Computed values

C₈H₁₂Cl₂N₆O₄ (C2/c, no. 15) by r2SCAN+rVV10 → E_form -0.44 eV/atom